formula	system	method	remark	result
clean α-Al2O3(0001)	surface Al atom (bonded to 5 O; 1.5 Å below the adsorbate-free surface's top heavy atom) beside intact adsorbed hexafluoroacetylacetone (enol), coverage 0.73 per nm²	PBEsol ΔSCF on r2SCAN+rVV10 geometries	its lab check passed, but had no case like this; its calibration, in a metal, may not carry over; at best metastable, as a reacted form is lower; a bond of the surface opens	Al 2p3/2 XPS binding energy referred to the vacuum level of the surface before adsorption and calibrated to a single measured peak 78.77 eV
amorphous In-Ga oxide (In:Ga = 3:1)	O atom (bonded to 2 In and 1 Ga; 3.23 Å from the defect) at an O vacancy (charge 0; the missing O was bonded to 3 In; nearest metals In at 1.8 Å, In at 2.2 Å, In at 2.3 Å, In at 2.8 Å and Ga at 3.8 Å)	DFT-r2SCAN	not checked against measurements; a learned potential made the glass; with the core hole its sign may differ	O 1s binding energy shift in the initial-state approximation, relative to the O mean in the pristine film -0.30 eV; defect-induced initial-state shift in the O 1s binding energy of the same atom 0.11 eV